SrSnN₂ (space group P4/nmm, #129), at 20 GPa; HSE06@PBE; theoretical minimum direct band gap: 2.247 eV
wurtzite BeO, ε_biax = +0.8% in the (101̄0) plane; GW (G₀W₀@LDA); theoretical minimum direct band gap: 10.48 eV [experiment: unstrained BeO (P63mc): band gap 10.4 eV]